Computed values

ordered Sr<sub>1.5</sub>Ca<sub>0.5</sub>CuSb (space group P-4m2) by hybrid DFT (HSE06) (remark: doubtful) => effective mass of electrons 0.18 m_e
ordered Mg<sub>0.125</sub>Hg<sub>0.125</sub>Zn<sub>0.75</sub>Se<sub>0.125</sub>S<sub>0.125</sub>Te<sub>0.75</sub> (space group Cm) by N12 => effective mass of electrons 0.11 m_e
magnesium tin zinc oxide MgSnZn<sub>2</sub>O<sub>4</sub> (space group Cm) by DFT-LDA => effective mass of electrons 0.61 m_e
copper zirconium sulfide Cu<sub>2</sub>ZrS<sub>3</sub> (space group C2/m) by HISS => effective mass of electrons 0.85 m_e
GaAl2In3P3Sb3 (space group Pmm2) by TM (remark: doubtful: the gap is so narrow that the bands may be inverted) => effective mass of electrons 0.11 m_e
ordered LaCsSe<sub>0.25</sub>S<sub>0.75</sub>Te (space group R3m) by DFT (r2SCAN) => effective mass of electrons 0.60 m_e
cesium vanadium chloride CsVCl<sub>6</sub> (space group C2/m) by DFT (r2SCAN) (remark: doubtful) => effective mass of electrons 2.54 m_e
InPS<sub>2</sub>Se<sub>2</sub> (space group C2) by r2SCAN-L => effective mass of electrons 0.90 m_e
PtSiS (space group Pca21) by DFT (r2SCAN) => effective mass of electrons 0.27 m_e
NaCoNi2O6 (space group C2/m) by DFT (r2SCAN) => effective mass of electrons 3.02 m_e
ordered PbSnSeS<sub>0.5</sub>Te<sub>0.5</sub> (space group Amm2) by DFT-LDA (remark: doubtful: the gap is so narrow that the bands may be inverted) => effective mass of electrons 0.25 m_e
Mo3S2Se4 (space group Cm) by DFT (r2SCAN) (remark: doubtful) => effective mass of electrons 0.64 m_e
AgCdAlTe3 (space group Cm) by vdW-DF2 => effective mass of electrons 0.07 m_e
ordered Al<sub>2</sub>Se<sub>1.5</sub>S<sub>0.5</sub>Te (space group Cm) by DFT (PBEsol) => effective mass of electrons 0.37 m_e
barium calcium bismuth bromide BaCaBiBr (space group R-3m) by DFT (PBEsol) => effective mass of electrons 0.64 m_e
Al<sub>2</sub>InGa<sub>3</sub>PAs<sub>5</sub> (space group R3) by DFT-LDA => effective mass of electrons 0.05 m_e
MgHg2Se3 (space group Imm2) by EV93 => effective mass of electrons 0.08 m_e
PdTeO<sub>3</sub> (space group P2<sub>1</sub>/m) by HISS+SOC => effective mass of electrons 0.59 m_e
InAl3As3Sb (space group Cm) by DFT (PBEsol) => effective mass of electrons 0.07 m_e
strontium yttrium oxide (SrY<sub>2</sub>O<sub>4</sub>) (space group Fd-3m) by LAK => effective mass of electrons 0.46 m_e
ordered Sn<sub>0.25</sub>Si<sub>0.75</sub>O<sub>2</sub> (space group P3) by r2SCAN-L => effective mass of electrons 0.78 m_e
ordered GaTe<sub>0.5</sub>S<sub>0.5</sub> (space group P-3m1) by HSE06+D3 => effective mass of electrons 0.21 m_e
LiNbOsSn intermetallic (space group F-43m) by r2SCAN+D3(BJ)-ATM+SOC => effective mass of electrons 0.38 m_e
ordered HfS<sub>0.2</sub>Se<sub>1.8</sub> (space group Cm) by r2SCAN+D3(BJ) (remark: doubtful) => effective mass of electrons 0.51 m_e